Calculated properties

Ga6P4AsSb (space group Pm, No. 6), neutral Sb-on-Ga antisite (site 1 of 6), supercell size: 24 atoms, reference: pure elements | r²SCAN (remark: doubtful) | formation energy E_f 2.9 eV